Computed values

* gaseous GeF2Cl2, name: dichlorodifluorogermane: binary-encounter-Bethe (BEB) theory on G0W0 levels//ωB97X-D3(BJ) (remark: not checked against measurements) Maxwellian EII rate coefficient at kT_e = 2 eV 7.7e-17 m³/s, Maxwellian EII rate coefficient at kT_e = 3 eV 1e-15 m³/s, Maxwellian EII rate coefficient at kT_e = 5 eV 9.2e-15 m³/s, Maxwellian EII rate coefficient at kT_e = 10 eV 6e-14 m³/s
* gaseous SnCl3(OSiMe3), name: trichloro(trimethylsiloxo)tin: binary-encounter-Bethe (BEB) theory on G0W0 levels//ωB97X-D3(BJ) (remark: not checked against measurements) Maxwellian EII rate coefficient at kT_e = 2 eV 4e-16 m³/s, Maxwellian EII rate coefficient at kT_e = 3 eV 4.2e-15 m³/s, Maxwellian EII rate coefficient at kT_e = 5 eV 3.2e-14 m³/s, Maxwellian EII rate coefficient at kT_e = 10 eV 1.8e-13 m³/s
* gaseous Sn(hmds)2, name: bis(bis(trimethylsilyl)amido)tin: binary-encounter-Bethe (BEB) theory on G0W0 levels//ωB97X-D3(BJ) (remark: not checked against measurements) Maxwellian EII rate coefficient at kT_e = 2 eV 1.9e-15 m³/s, Maxwellian EII rate coefficient at kT_e = 3 eV 1.4e-14 m³/s, Maxwellian EII rate coefficient at kT_e = 5 eV 9.1e-14 m³/s, Maxwellian EII rate coefficient at kT_e = 10 eV 4.6e-13 m³/s
* gaseous ScH(iPr)2, name: hydridodiisopropylscandium: binary-encounter-Bethe (BEB) theory on G0W0 levels//ωB97X-D3(BJ) (remark: not checked against measurements) Maxwellian EII rate coefficient at kT_e = 2 eV 1.4e-15 m³/s, Maxwellian EII rate coefficient at kT_e = 3 eV 8.1e-15 m³/s, Maxwellian EII rate coefficient at kT_e = 5 eV 4.1e-14 m³/s, Maxwellian EII rate coefficient at kT_e = 10 eV 1.9e-13 m³/s
* gaseous W(C6H6), name: (benzene)tungsten: binary-encounter-Bethe (BEB) theory on G0W0 levels//ωB97X-D3(BJ) (remark: not checked against measurements; a ground state's spin is unsure) Maxwellian EII rate coefficient at kT_e = 2 eV 3.2e-15 m³/s, Maxwellian EII rate coefficient at kT_e = 3 eV 1.4e-14 m³/s, Maxwellian EII rate coefficient at kT_e = 5 eV 5.6e-14 m³/s, Maxwellian EII rate coefficient at kT_e = 10 eV 2.1e-13 m³/s
* gaseous SiCl(NHMe), name: chloro(methylamido)silicon: binary-encounter-Bethe (BEB) theory on G0W0 levels//ωB97X-D3(BJ) (remark: not checked against measurements) Maxwellian EII rate coefficient at kT_e = 2 eV 4.1e-16 m³/s, Maxwellian EII rate coefficient at kT_e = 3 eV 3.1e-15 m³/s, Maxwellian EII rate coefficient at kT_e = 5 eV 1.9e-14 m³/s, Maxwellian EII rate coefficient at kT_e = 10 eV 9.4e-14 m³/s
* gaseous Sn(nBu)Cl3, name: butyltrichlorotin: binary-encounter-Bethe (BEB) theory on G0W0 levels//ωB97X-D3(BJ) (remark: not checked against measurements) Maxwellian EII rate coefficient at kT_e = 2 eV 4.1e-16 m³/s, Maxwellian EII rate coefficient at kT_e = 3 eV 4.2e-15 m³/s, Maxwellian EII rate coefficient at kT_e = 5 eV 3.1e-14 m³/s, Maxwellian EII rate coefficient at kT_e = 10 eV 1.7e-13 m³/s
* gaseous SnFCl3, name: trichlorofluorotin: binary-encounter-Bethe (BEB) theory on G0W0 levels//ωB97X-D3(BJ) (remark: not checked against measurements) Maxwellian EII rate coefficient at kT_e = 2 eV 1.4e-16 m³/s, Maxwellian EII rate coefficient at kT_e = 3 eV 1.7e-15 m³/s, Maxwellian EII rate coefficient at kT_e = 5 eV 1.4e-14 m³/s, Maxwellian EII rate coefficient at kT_e = 10 eV 8.5e-14 m³/s
* gaseous GaMe2Ph, name: dimethyl(phenyl)gallium: binary-encounter-Bethe (BEB) theory on G0W0 levels//ωB97X-D3(BJ) (remark: not checked against measurements) Maxwellian EII rate coefficient at kT_e = 2 eV 8.2e-16 m³/s, Maxwellian EII rate coefficient at kT_e = 3 eV 6e-15 m³/s, Maxwellian EII rate coefficient at kT_e = 5 eV 3.6e-14 m³/s, Maxwellian EII rate coefficient at kT_e = 10 eV 1.8e-13 m³/s
* gaseous NiCl2(NMe3), name: dichloro(trimethylamine)nickel: binary-encounter-Bethe (BEB) theory on G0W0 levels//ωB97X-D3(BJ) (remark: not checked against measurements) Maxwellian EII rate coefficient at kT_e = 2 eV 4.1e-16 m³/s, Maxwellian EII rate coefficient at kT_e = 3 eV 3.6e-15 m³/s, Maxwellian EII rate coefficient at kT_e = 5 eV 2.5e-14 m³/s, Maxwellian EII rate coefficient at kT_e = 10 eV 1.3e-13 m³/s
* gaseous ZrOI2, name: diiodooxozirconium: binary-encounter-Bethe (BEB) theory on G0W0 levels//ωB97X-D3(BJ) (remark: not checked against measurements) Maxwellian EII rate coefficient at kT_e = 2 eV 7.5e-16 m³/s, Maxwellian EII rate coefficient at kT_e = 3 eV 5.7e-15 m³/s, Maxwellian EII rate coefficient at kT_e = 5 eV 3.3e-14 m³/s, Maxwellian EII rate coefficient at kT_e = 10 eV 1.5e-13 m³/s
* gaseous AlCl(SH), name: chloro(sulfanyl)aluminium: binary-encounter-Bethe (BEB) theory on G0W0 levels//ωB97X-D3(BJ) (remark: not checked against measurements) Maxwellian EII rate coefficient at kT_e = 2 eV 4.5e-16 m³/s, Maxwellian EII rate coefficient at kT_e = 3 eV 3.3e-15 m³/s, Maxwellian EII rate coefficient at kT_e = 5 eV 2e-14 m³/s, Maxwellian EII rate coefficient at kT_e = 10 eV 9.1e-14 m³/s
* gaseous Mn(CO)3, name: tricarbonylmanganese: binary-encounter-Bethe (BEB) theory on G0W0 levels//ωB97X-D3(BJ) (remark: not checked against measurements) Maxwellian EII rate coefficient at kT_e = 2 eV 7.8e-16 m³/s, Maxwellian EII rate coefficient at kT_e = 3 eV 4e-15 m³/s, Maxwellian EII rate coefficient at kT_e = 5 eV 1.9e-14 m³/s, Maxwellian EII rate coefficient at kT_e = 10 eV 8.9e-14 m³/s
* gaseous SnMe3(GeH3), name: (germyl)trimethyltin: binary-encounter-Bethe (BEB) theory on G0W0 levels//ωB97X-D3(BJ) (remark: not checked against measurements) Maxwellian EII rate coefficient at kT_e = 2 eV 6.2e-16 m³/s, Maxwellian EII rate coefficient at kT_e = 3 eV 4.9e-15 m³/s, Maxwellian EII rate coefficient at kT_e = 5 eV 3.1e-14 m³/s, Maxwellian EII rate coefficient at kT_e = 10 eV 1.5e-13 m³/s
* gaseous Sc(NHMe)3, name: tris(methylamido)scandium: binary-encounter-Bethe (BEB) theory on G0W0 levels//ωB97X-D3(BJ) (remark: not checked against measurements) Maxwellian EII rate coefficient at kT_e = 2 eV 1.1e-15 m³/s, Maxwellian EII rate coefficient at kT_e = 3 eV 6.7e-15 m³/s, Maxwellian EII rate coefficient at kT_e = 5 eV 3.6e-14 m³/s, Maxwellian EII rate coefficient at kT_e = 10 eV 1.7e-13 m³/s
* gaseous SFCl, name: chlorofluorosulfur: binary-encounter-Bethe (BEB) theory on G0W0 levels//ωB97X-D3(BJ) (remark: not checked against measurements) Maxwellian EII rate coefficient at kT_e = 2 eV 1.6e-16 m³/s, Maxwellian EII rate coefficient at kT_e = 3 eV 1.4e-15 m³/s, Maxwellian EII rate coefficient at kT_e = 5 eV 9.2e-15 m³/s, Maxwellian EII rate coefficient at kT_e = 10 eV 5e-14 m³/s